Calculations on the reaction [C3H8Si]H* + RuO4 → [C3H8Si]ORuO2(OH)* at a full inhibitor layer of (dimethylamino)trimethylsilane (bound by SiMe3(NMe2) + H* → SiC3H9* + C2H7N; 2.8 per nm²), less one molecule per cell, on amorphous SiO$_2$ with 4.1×10¹⁴ OH/cm² (1.45 nm² supercell, gas pressure 10 Pa) with transition-state theory on HSE06-D3(BJ)//r2SCAN+rVV10 (remark: not checked against measurements; one patch of a glass that a learned potential made; the slab has a lower form; with estimated vibrations) yield a k$_B$ T² d ln k/dT for the reaction from the adsorbed state at 250 °C of 1.22 eV, a decadic logarithm of the rate coefficient in s⁻¹ for reaction out of the adsorbed state at 250 °C of -0.1, a log10 of the backward rate constant (s⁻¹) at 250 °C of -8.5 and a log10 of the reactive sticking coefficient at 250 °C of -11.6.
Calculations on the reaction WHF$_2$(g) + e⁻ → WF$_2$⁻(g) + H(g) with B2GP-PLYP-D3(BJ)//ωB97X-D3(BJ) (remark: not checked against measurements; a ground state's spin is unsure) yield a 0 K thermochemical threshold energy of 1.47 eV.